{"compound": "a-InGaZnO4 obtained at a quenching rate of 270 K ps⁻¹", "system": "Ga atom (bonded to 4 O; 3.18 Å from the defect) at interstitial H (charge -1; as H on metal; nearest metals Ga at 1.6 Å, Zn at 2.5 Å, Zn at 2.8 Å, Ga at 3.1 Å and Ga at 3.2 Å)", "method": "HSE06 on r²SCAN geometries", "remark": "such values missed their lab check; a learned potential made the glass; usually not the lowest form at this charge", "⁷¹Ga C_Q [MHz]": -25.3}